Calculated properties

PBEsol on HSE06 geometries predicts that substitutional aluminum on the silicon site adjacent to interstitial hydrogen (Al(Si)–H(i)) in beta-silicon nitride (charge -1, spin 1/2, about Cs symmetry, nucleus: N with 3 Si at 1.74 Å, 2.51 Å from the atom with the most spin) (remark: this charge is never the stable one) has a ¹⁴N isotropic hyperfine coupling constant of 3.71 MHz, a ¹⁴N anisotropic hyperfine constant b (A∥ = a + 2b) of 2.40 MHz, a ¹⁴N NQCC of -2.17 MHz and a spin-up minus spin-down electron count in the atom's Voronoi cell of 0.041 electrons.